| compound | space group | case | theory | result |
|---|---|---|---|---|
| germanium carbide | P63mc, #186 | cell parameters taken from SiC | GW (G0W0 from PBEsol) | calculated minimum direct energy gap 4.878 eV |
| Li4PbSe2I2 | P4/mmm, #123 | - | PBE | Debye temperature Θ_D from the average sound velocity 178.8 K |
| In5GaNAs5 | Cm, #8 | ε_[001] = +1.5%, uniaxial | SCAN | calculated band gap 0.0 eV |
| Ag3TaSe2Te2 | Cmm2 | - | PET-OMat-S (machine-learned potential) | average volume per atom 32 Å³ per atom |
| W3Ti4MoSi8 | Pm, #6 | - | LAK | density of states within about 0.4 eV of the Fermi energy 0.564 states/eV per atom |
| wurtzite InSb | P63mc | -0.8% biaxial strain in the (0001) plane | PBE | strain energy 1.186 meV atom⁻¹; average of the two in-plane principal stresses (tension taken as positive) -0.671 GPa |
| Mg3S2Se | P3m1, #156 | - | rSCAN | calculated minimum direct energy gap 3.381 eV |
| Ni2GeSi | Pmc21, #26 | -1.5% (001) biaxial strain | LDA | lattice parameter a 3.344 Å; unit-cell parameter b 5.495 Å; lattice constant c 5.229 Å; density ρ 7.540 g/cc; mean nearest-neighbour (NN) spacing 2.267 Å; minimum first-shell distance around Ni 2.244 Å |